Computed values

cubic ScMg₃ (111) surface (Pm3̄m), 10.3 Å film; revPBE; electron work function 3.59 eV
trigonal MoTiC (112̄0) surface (P3m1), 7.5 Å film; DFT-PBE; electron work function 3.53 eV
TaWMo3 (Cm), (010) surface, 6.7 Å film; DFT (r2SCAN); electron work function 4.76 eV
hexagonal AlZr₂N (101̄0) surface (P6₃/mmc), 8.4 Å film; DFT-PBEsol; electron work function 3.93 eV
Cs2GeI6 (Fm-3m), (111) surface, 13.1 Å film; DFT (r2SCAN); electron work function 5.71 eV
CrSi (P213), (001) surface, 9.2 Å film; DFT (LDA) (remark: doubtful); electron work function 4.56 eV [measured: CrSi (P213): work function 3.47 eV (298 K)]
HfSSe, point defect I_S in a sheet, 25% I; DFT-PBEsol (remark: doubtful); electron work function 4.56 eV
α-Ta (110) surface, 13.9 Å film; DFT-PBE; electron work function 4.72 eV [measured: work function 4.8 eV (bcc, single crystal, (110) face, thermionic emission)]
Co (Fm-3m), (110) surface, 13.7 Å film; DFT-PBE; electron work function 4.42 eV [measured: Co (fcc, Fm-3m): work function 5 eV]
WSSe, point defect Cl_S in a sheet, 1 in 12; DFT (r2SCAN) (remark: doubtful); electron work function 3.53 eV
orthorhombic NiPdSi₂ (010) surface (Pmn2₁), 16.1 Å film; DFT-PBE; electron work function 4.79 eV
ordered VCl₁.₅Br₁.₅, isolated sheet; SCAN (remark: doubtful: the cells may differ in a second way, such as a distortion that only some of them made, so their differences needn't come from the stated change); electron work function 6.37 eV
1T-Nb2CS2 (P-3m1), sheet, 3 layers; PBE+D3(BJ); electron work function 5.59 eV
CrTe, (101̄0) surface slab, about 10 Å thick, with S for the outermost Te; DFT (LDA); electron work function 4.73 eV
SnPd₂Li, (110) surface slab, about 9 Å thick; DFT (r2SCAN); electron work function 4.32 eV
α-TiO (C2/m), (010) surface, 4.1 Å film; DFT-PBEsol; electron work function 2.75 eV [measured: TiO (phase not stated): work function 4.7 eV (photoemission spectroscopy)]